DFT results

Crystal & Case & Method & Remark & Result \\
\hline
RP-structured Ca$_3$Zr$_2$O$_7$ & fully relaxed, space group Cmc2_1, axes of the ideal Ruddlesden-Popper cell with a ≤ b & PBEsol on r²SCAN+rVV10 geometries & not checked against measurements & mean Born effective charge of Ca along a 2.36 e; mean Born effective charge of Ca along b 2.36 e; mean Born effective charge of Ca along c 2.48 e; mean Born effective charge of Zr along a 5.74 e; mean Born effective charge of Zr along b 5.74 e; mean Born effective charge of Zr along c 5.21 e \\
SiO$_2$ (amorphous, densified) & one HF molecule, lowest-energy site in one cell, centered 2.53 Å from the nearest atom of the pristine glass, shortest contact H–O 1.63 Å & r²SCAN+rVV10 & not checked against measurements; the glass is a bond-switching model & solution energy (from the free gas, negative if bound) -0.49 eV; zero-point correction to the solution energy 0.09 eV \\